Task: estimate the RPBE result for the monoclinic copper germanium sulphide (010) surface.
Answer: Ead of C using RPBE 3.70 eV

Q: What does r²SCAN+rVV10 give for the (110) surface of rock-salt InAs [Fm-3m]?
A: The workfunction is 4.55 eV.
When InAs (F-43m) is measured, the work function is 4.9 eV (single crystal, (110) face, n-type).